Calculated properties

α-quartz SiO2(0001) with 9.7 F per nm², after replacing 2.1 O per nm² by 2 F each, 1.44 nm² cell; r²SCAN+rVV10 (remark: from a provisional projection); initial-state average ICOHP of the back bonds to O left unbroken, for surface Si that gains 1 added F neighbours -9.15 eV; avg. ICOHP (Si–O back bonds, intact), after modification, surface Si bound to 1 added F -9.28 eV
hydroxylated monoclinic HfO2(-111), with 2.3 terminal OH and 2.3 bridging OH per nm², band of the skeletal bend at CH bonded to two C and Hf (the lower in wavenumber of 2 such; 4 modes per cell) at the reacting site after the step O-H* + HfCp2Cl2 → O-Hf(C5H5)2Cl* + HCl, 1.3 nm² cell; rev-vdW-DF2 (remark: not checked against measurements; the product may have lower forms); absolute IR intensity A per cell (E-field perpendicular to the surface) 2.9 km/mol
amorphous multicomponent oxide with In, Ga and Zn cations in a mole ratio of 5:1:6, Zn atom (bonded to 3 O at 1.82 to 2.06 Å), melt-quench model no. 5, without defects; HSE06 on r²SCAN geometries (remark: such values missed their lab check; a learned potential made the glass; the sign means little, as η is near 1); ⁶⁷Zn C_Q 52.4 MHz
H(ads) on Ir(111) predosed with Cl to 7.8 atoms per nm², slab area 1.03 × 10⁻¹⁴ cm² per cell; optB88-vdW//rev-vdW-DF2 (remark: the same calculation in rev-vdW-DF2 missed its lab check on clean surfaces; the search may have missed a lower arrangement of the layer); formation energy with H₂(g) as the reference state -0.16 eV; E_ads − E_ads(clean surface), positive if weaker 0.31 eV
lone Bi adatom at a square-microfaceted A step on Ni(111); transition-state theory on r²SCAN+rVV10 with RPBE's prefactor (remark: this method missed its lab check on barriers); step-edge diffusion hop rate per path along the lower side of the step at 25 °C 2.7e+07 s⁻¹; step-edge diffusion hop rate per path along the lower side of the step at 100 °C 2.5e+08 s⁻¹; step-edge diffusion hop rate per path along the lower side of the step at 250 °C 3.1e+09 s⁻¹; step-edge diffusion hop rate per path along the lower side of the step at 400 °C 1.2e+10 s⁻¹
CH₂ on Rh(111) with 3.0 preadsorbed PF₃ per nm², slab area 1.01 × 10⁻¹⁴ cm² per cell; rev-vdW-DF2 (remark: this method missed its lab check on clean surfaces); E_form using CH₄ gas and H₂ gas as references 0.68 eV; E_ads − E_ads(clean surface), positive if weaker 0.01 eV
bare Cu(111) surface, reaction F* + SiMe3* → SiMe3F (ligand's removal by a reducing agent's fragment; following SiMe3F → SiMe3* + F*; the grafted Si is bonded to three Cu of the surface), slab model with a 0.88 nm² lateral cell; transition-state theory on RPBE//r²SCAN+rVV10 (remark: not checked against measurements); log k (base 10, s⁻¹), 100 °C 5.0; log k (base 10, s⁻¹), 200 °C 6.8; log k (base 10, s⁻¹), 300 °C 7.9; log k (base 10, s⁻¹), 400 °C 8.7
SiH₃SiH₂ on tetragonal MoSi₂(112), Si-terminated, precovered with C₆H₆ (1.8 nm⁻²), slab area 1.65 × 10⁻¹⁴ cm² per cell; rev-vdW-DF2 (remark: this method missed its lab check on clean surfaces); E_form using SiH₄ gas and H₂ gas as references -0.77 eV
cubic diamond (C), Hᵢ–Mg_C center, spin magnetic moments of 1 and 0 μB in charge states 0 and -1, respectively; HISS (remark: such values missed their lab check); emission linewidth at 0 K for electron capture by the 0 charge state 0.32 eV; PL band width W(0 K) for hole capture by the -1 state 0.31 eV
surface reaction MoCl₄_ads → MoCl₃_ads + Cl_ads on Mo(110) with 10.7 × 10¹⁴ cm⁻² of preadsorbed CO, slab area 1.12 × 10⁻¹⁴ cm² per cell; harmonic transition-state theory on rev-vdW-DF2 (remark: this method missed its lab check on clean surfaces' barriers; the saddle has no imaginary mode on a rigid slab; may be too fast, as any rise to the separated fragments isn't counted); log10 of the reactive uptake coefficient at 300 °C, excluding site blocking by the layer -0.1
amorphous Ga-Zn oxide (Ga:Zn = 1:1), O atom (bonded to 2 Ga and 1 Zn; 3.62 Å from the defect) at an O vacancy (charge 0; the missing O was bonded to 4 Zn; nearest metals Zn at 1.8 Å, Zn at 1.8 Å, Zn at 1.9 Å, Zn at 3.0 Å and Ga at 3.3 Å); r²SCAN (remark: such values missed their lab check; a learned potential made the glass); oxygen-17 quadrupolar coupling C_Q 5.72 MHz; asymmetry parameter η of the electric field gradient tensor 0.25
the reaction Ti(C6H6)* → Ti* + C6H6* on Si/Ti-terminated Ti5Si3(0001); r²SCAN+rVV10//rev-vdW-DF2 (remark: this method puts whole depositions too far uphill; run without spin, with rev-vdW-DF2's change with spin added; the program warned about an electronic state); ΔE_rxn (species adsorbed separately) 0.45 eV